## BiSbV2O8 [P2], biaxial ε_∥ = +1.5%, (100) plane
DFT-HSE06 results
calculated band-gap energy: 3.62 eV

## Zr2Ni2AlSb [I-42d]
DFT-PBEsol results
mean atomic volume: 17.8 Å³ per atom

## La2TlO4F [C2/m]
DFT-PBEsol results
formation energy from the elements: -2.68 eV atom⁻¹

## Nb3B4 [Immm]
DFT-HSE06 results
DOS near E_F (about ±0.2 eV): 0.238 states/eV per atom